r2SCAN+rVV10 run on Pt₂NiRu₃ [R3m] finished: density of states within about 0.2 eV of the Fermi energy = 1.150 states/eV per atom
DFT (PBEsol) run on WC-type NbN [P-6m2], at 1.5 GPa finished: density of states within about 0.2 eV of the Fermi energy = 0.124 states/eV per atom, H − H(P63/mmc) = -185.1 meV/atom
r2SCAN+rVV10 run on V6PtAl [Pm-3] finished: density of states within about 0.2 eV of the Fermi energy = 1.134 states/eV per atom
HSE03 run on TaPd₇ [Fm-3m] finished: density of states within about 0.2 eV of the Fermi energy = 0.400 states/eV per atom
DFT (r2SCAN) run on TiPtSi₂ [Pmmm], -2% [010] uniaxial strain finished: density of states within about 0.2 eV of the Fermi energy = 0.520 states/eV per atom, average Fermi velocity = 5.058 10⁵ m/s, strain energy per atom = 0.823 meV/atom, axial stress under uniaxial loading (tensile positive) = -0.888 GPa
DFT (r2SCAN) run on YIr₂In [P6₃/mmc] (remark: doubtful: the average over energy may be far from the value at the Fermi level itself, and can even change the other way) finished: density of states within about 0.2 eV of the Fermi energy = 0.938 states/eV per atom
HSEsol run on Nb2ReS3Se3 [Cm] finished: density of states within about 0.2 eV of the Fermi energy = 0.289 states/eV per atom
r2SCAN+D3(BJ) run on Sn2VSSe5 [P3m1] (remark: doubtful: the average over energy may be far from the value at the Fermi level itself, and can even change the other way) finished: density of states within about 0.2 eV of the Fermi energy = 0.293 states/eV per atom
DFT (r2SCAN) run on LaPd₂Al₂ [P4/nmm] finished: density of states within about 0.2 eV of the Fermi energy = 0.669 states/eV per atom
WC run on Np3Tl [Pm-3m] finished: density of states within about 0.2 eV of the Fermi energy = 3.372 states/eV per atom, average Fermi velocity = 1.324 10⁵ m/s, spin polarization near EF = 54.78 %, largest atomic spin magnetic moment = 3.598 μB
DFT (r2SCAN) run on β-diniobium carbide, P = 6 GPa finished: density of states within about 0.2 eV of the Fermi energy = 0.394 states/eV per atom
WC run on PtAg3 [P63/mmc], started as Cmcm finished: density of states within about 0.2 eV of the Fermi energy = 0.301 states/eV per atom
mBEEF run on Ir2CuAl4 [R-3m] finished: density of states within about 0.2 eV of the Fermi energy = 0.264 states/eV per atom
DFT (PBEsol) run on BaLi₂Ga [R-3m] finished: density of states within about 0.2 eV of the Fermi energy = 0.756 states/eV per atom, average Fermi velocity = 3.790 10⁵ m/s
DFT (r2SCAN) run on W₄Ru₅Al [P4/mmm] finished: density of states within about 0.2 eV of the Fermi energy = 0.815 states/eV per atom
DFT (PBEsol) run on Hf₄ZnGaN₂ [P-6m2], +3% [11-20] uniaxial strain finished: density of states within about 0.2 eV of the Fermi energy = 0.303 states/eV per atom, strain energy per atom = 9.355 meV/atom, axial stress under uniaxial loading (tensile positive) = 6.803 GPa
DFT (PBEsol) run on UIrGa5 [P4/mmm] finished: density of states within about 0.2 eV of the Fermi energy = 0.582 states/eV per atom
r2SCAN+rVV10 run on HgSnSeTe [R3m] finished: density of states within about 0.2 eV of the Fermi energy = 0.397 states/eV per atom, average Fermi velocity = 7.662 10⁵ m/s
LAK run on delta-AuSn, +0.75% [0001] uniaxial strain finished: density of states within about 0.2 eV of the Fermi energy = 0.332 states/eV per atom, average Fermi velocity = 11.95 10⁵ m/s, strain energy per atom = 0.391 meV/atom, axial stress under uniaxial loading (tensile positive) = 0.533 GPa
DFT (r2SCAN) run on Co₂PtNi [Pmmm] finished: density of states within about 0.2 eV of the Fermi energy = 0.791 states/eV per atom, average Fermi velocity = 3.437 10⁵ m/s, spin polarization near EF = -63.01 %, Hill shear modulus = 94.95 GPa, VRH-averaged elastic modulus E = 249.7 GPa, largest atomic spin magnetic moment = 2.089 μB
SCAN run on Ga₃NBi₂ [P4/mmm] finished: density of states within about 0.2 eV of the Fermi energy = 0.429 states/eV per atom
hybrid DFT (HSE06) run on V₂Al [I4/mmm] finished: density of states within about 0.2 eV of the Fermi energy = 0.492 states/eV per atom, average Fermi velocity = 4.589 10⁵ m/s, Hill shear modulus = 104.2 GPa, VRH-averaged elastic modulus E = 258.5 GPa, elastic stiffness coefficient c11 = 277.9 GPa, elastic stiffness coefficient c12 = 145.9 GPa
rSCAN run on cobalt monoboride (CoB) [Pnma], +4.5% shear, axes [100] and [010] (remark: doubtful: the average over energy may be far from the value at the Fermi level itself, and can even change the other way) finished: density of states within about 0.2 eV of the Fermi energy = 0.184 states/eV per atom
r2SCAN+SOC run on Ca2MgRh2 [Immm] finished: density of states within about 0.2 eV of the Fermi energy = 0.462 states/eV per atom
rev-vdW-DF2 run on In₂B₃N₄As [Imm2], +1.5% isotropic strain within the (001) plane (remark: doubtful: the k-mesh, or the interpolation on it, may be too coarse) finished: density of states within about 0.2 eV of the Fermi energy = 0.234 states/eV per atom
mBEEF run on InPbTe₂ [P4/mmm], with the lattice vectors of InGeTe₂ finished: density of states within about 0.2 eV of the Fermi energy = 0.356 states/eV per atom, average Fermi velocity = 6.791 10⁵ m/s
LAK run on WNb₂Ge₂Si₄ [C2/m], +1% [001] uniaxial strain finished: density of states within about 0.2 eV of the Fermi energy = 0.252 states/eV per atom
DFT (r2SCAN) run on MnFeCoNi [R3m], +3% isotropic strain within the (0001) plane finished: density of states within about 0.2 eV of the Fermi energy = 0.773 states/eV per atom, average Fermi velocity = 2.938 10⁵ m/s, spin polarization near EF = -55.28 %, largest atomic spin magnetic moment = 3.226 μB
DFT-LDA run on TaW₂N₃ [R32] finished: density of states within about 0.2 eV of the Fermi energy = 0.463 states/eV per atom
MVS run on Nb2Co3Cu [R-3m], -2% biaxial strain in the (10-10) plane finished: density of states within about 0.2 eV of the Fermi energy = 1.266 states/eV per atom
DFT (PBEsol) run on Ta₃Mo₅ [Imm2], (100) in-plane biaxial strain of +2%, no out-of-plane cell relaxation finished: density of states within about 0.2 eV of the Fermi energy = 0.519 states/eV per atom, average in-plane stress (σxx + σyy)/2 (tensile > 0) = 11.11 GPa
rev-vdW-DF2 run on 1T-TiSe2 [P-3m1] finished: density of states within about 0.2 eV of the Fermi energy = 0.329 states/eV per atom, average Fermi velocity = 3.695 10⁵ m/s, ΔE relative to R-3m = -7.09 meV/atom